Computed values

At the HSE06 on r2SCAN geometries level, a Ga atom (bonded to 4 O; 1.91 Å from the defect) at an O vacancy (charge +2; the missing O was bonded to 1 In, 1 Ga and 2 Zn; nearest metals Ga at 1.9 Å, In at 2.1 Å, Zn at 2.5 Å, Zn at 2.5 Å and In at 3.7 Å) in a-InGaZnO4 model prepared by cooling at 3 K/ps (remark: such values missed their lab check; a learned potential made the glass) shows a quadrupole coupling C_Q of ⁷¹Ga of 28.4 MHz.